With HSE06, we obtain for a FrLuS2(11-20) slab in R-3m (9.9 Å film) an EA of 1.6 eV.
With LDA, we obtain for a CaBiO2I(100) slab in I4mm (9.9 Å film) an EA of 4.1 eV.
Calculations on a RuAsSe(100) slab in P21 (11.2 Å film) with PBEsol yield an EA of 5.0 eV.
Calculations on a sheet of CBiO3 in R-3m (1 layer) with r2SCAN+D3(BJ) yield an EA of 2.8 eV.
Calculations on an Y2CF2(11-20) slab in P-3m1 (9.1 Å film) with HSE06 yield an EA of 1.7 eV.
Calculations on a Pb2CdSTe2(11-20) slab in P-3m1 (10.8 Å film) with EV93 yield an EA of 3.1 eV.
With PBEsol, we obtain for a HgGa2Po4(101) slab in I-42m (5.5 Å film) an EA of 4.0 eV.
Calculations on a Rb2CdSbH(010) slab in P21/m (7.1 Å film) with HSE06 yield an EA of 1.6 eV.